## ErCuGe in P63/mmc
PET-OMat-S (machine-learned potential) results
minimum optical phonon frequency ω_min at the Γ point (imaginary modes negative): -72.57 cm⁻¹

## Cd3Zn2Se4Te in Imm2
SevenNet-l3i5+D3(BJ) (machine-learned potential) results
minimum optical phonon frequency ω_min at the Γ point (imaginary modes negative): 23.58 cm⁻¹

## Ga3SbAs4 in P3m1
MACE-MPA-0 (machine-learned potential) results
minimum optical phonon frequency ω_min at the Γ point (imaginary modes negative): 12.78 cm⁻¹

## Rb3KZn2Pb2 in Pm
PET-OMAD-S (machine-learned potential) results
minimum optical phonon frequency ω_min at the Γ point (imaginary modes negative): 33.03 cm⁻¹

## LaYBi2 in P4/mmm
hybrid DFT (HSE06) results
minimum optical phonon frequency ω_min at the Γ point (imaginary modes negative): 47.16 cm⁻¹

## SrCaRu2O6 in C2/m
DFT (PBEsol) results
minimum optical phonon frequency ω_min at the Γ point (imaginary modes negative): 69.08 cm⁻¹

## HfTa2N in P4/nmm
PET-OMAD-S (machine-learned potential) results
minimum optical phonon frequency ω_min at the Γ point (imaginary modes negative): 69.73 cm⁻¹

## Pt2ZnGa2 in P-3m1
DFT (r2SCAN) results
minimum optical phonon frequency ω_min at the Γ point (imaginary modes negative): 82.56 cm⁻¹

## UMo2 in Cmcm
DFT (PBEsol) results
minimum optical phonon frequency ω_min at the Γ point (imaginary modes negative): 21.60 cm⁻¹

## C22Cl14 in C2/m
rVV10 results
minimum optical phonon frequency ω_min at the Γ point (imaginary modes negative): -38.76 cm⁻¹

## NaMg5 in P6/mmm
hybrid DFT (HSE06) results
minimum optical phonon frequency ω_min at the Γ point (imaginary modes negative): -67.20 cm⁻¹

## RhCo3P in Pm-3m
PET-OMat-S (machine-learned potential) results
minimum optical phonon frequency ω_min at the Γ point (imaginary modes negative): -195.6 cm⁻¹

## Cd3Mg2STe4 in Cm
PET-OMAD-S (machine-learned potential) results
minimum optical phonon frequency ω_min at the Γ point (imaginary modes negative): 32.80 cm⁻¹

## C6H5ClN2 in P-1, at 2 GPa
r2SCAN+D3(BJ) results
minimum optical phonon frequency ω_min at the Γ point (imaginary modes negative): 47.66 cm⁻¹

## In2Sn in Fm-3m, on the lattice of In2Ge
PET-OMat-S (machine-learned potential) results
minimum optical phonon frequency ω_min at the Γ point (imaginary modes negative): 103.4 cm⁻¹

## MgPt8 in I4/mmm
GFN1-xTB (tight binding) results
minimum optical phonon frequency ω_min at the Γ point (imaginary modes negative): 67.62 cm⁻¹